Computed values

We ran r²SCAN+SOC on Zr4Au4AlGa3 in P-43m (+2% uniaxial strain along [001]) and found that its strain energy per atom is 2.865 meV/atom and its uniaxial normal stress (compression negative) is 2.229 GPa.
We ran PET-OMat-S (machine-learned potential) on orthorhombic dinickel silicide (ε_[010] = -1%, uniaxial) and found that its strain energy per atom is 0.712 meV/atom and its uniaxial normal stress (compression negative) is -2.100 GPa.
When Ba2In2O5 in Ima2 (-2% uniaxial strain along [010]) is calculated with DFT-PBEsol, the strain energy per atom is 2.175 meV/atom and the uniaxial normal stress (compression negative) is -1.924 GPa.
We ran DFT-r2SCAN on Cs2KYBr6 in Fm-3m, No. 225 (+3.6% equibiaxial strain in (001)) and found that its strain energy per atom is 11.04 meV/atom and its mean in-plane normal stress in the tension-positive convention is 1.133 GPa.
When ordered Sc0.2Al0.8N in Immm, No. 71 (-3.6% equibiaxial strain in (001)) is calculated with DFT-r2SCAN (remark: doubtful: two programs disagree under PBEsol), the strain energy per atom is 49.81 meV/atom.
When stannite Cu2ZnGeTe4 (ε_biax = +1% in the (110) plane, all other strains zero) is calculated with DFT-r2SCAN, the strain energy per atom is 1.963 meV/atom and the mean in-plane normal stress in the tension-positive convention is 1.196 GPa.
We ran DFT-PBEsol on β-Sn in I41/amd (+2.4% uniaxial strain along [001], other dimensions held) (remark: doubtful) and found that its strain energy per atom is 3.792 meV/atom.
We ran SevenNet-l3i5 (machine-learned potential) on HfTiNi2Si2 in Amm2 (+3% biaxial strain in the (001) plane) (remark: doubtful: it relaxed to a cell whose proportions differ from the given one's by over 8%) and found that its strain energy per atom is 13.65 meV/atom and its mean in-plane normal stress in the tension-positive convention is 4.839 GPa.
We ran CHGNet 0.3.0 (machine-learned potential) on IrAl2 in Fm-3m (-2% uniaxial strain along [111]) and found that its strain energy per atom is 0.652 meV/atom and its uniaxial normal stress (compression negative) is -0.666 GPa.
When ZnCdHg4S2Se4 in Cm, No. 8 (+3% equibiaxial strain in (100)) is calculated with Stillinger-Weber (force field), the strain energy per atom is 13.74 meV/atom and the mean in-plane normal stress in the tension-positive convention is 2.766 GPa.
We ran PET-OMat-S (machine-learned potential) on PdCoNiAuIn6 in Pm, No. 6 (-3% equibiaxial strain in (001)) and found that its strain energy per atom is 16.05 meV/atom and its mean in-plane normal stress in the tension-positive convention is -4.383 GPa.
When Cd4Hg2SeSTe4 in C222, No. 21 (ε_biax = +1% in the (001) plane, all other strains zero) is calculated with DFT-PBEsol, the strain energy per atom is 1.551 meV/atom and the mean in-plane normal stress in the tension-positive convention is 0.917 GPa.